gold (space group Fm-3m), P<sub>Au</sub> defect; RPBE (remark: not checked against measurements); ΔE<sub>f</sub> relative to the most stable P site: 0.00 eV
vanadium disilicide (space group P6<sub>2</sub>22), P<sub>Si</sub> defect; RPBE (remark: not checked against measurements); formation energy relative to the most stable P site in the extreme V-rich limit, where a native defect has zero formation energy: 0.00 eV; formation energy relative to the most stable P site in the extreme Si-rich limit, where a native defect has zero formation energy: 0.00 eV; ΔE<sub>f</sub> relative to the most stable P site (midpoint chemical potentials): 0.00 eV
CoSi2 (space group Fm-3m), P on Si's site; RPBE (remark: not checked against measurements); formation energy relative to the most stable P site in the extreme Co-rich limit, where a native defect has zero formation energy: 0.00 eV; formation energy relative to the most stable P site in the extreme Si-rich limit, where a native defect has zero formation energy: 0.38 eV; ΔE<sub>f</sub> relative to the most stable P site (midpoint chemical potentials): 0.00 eV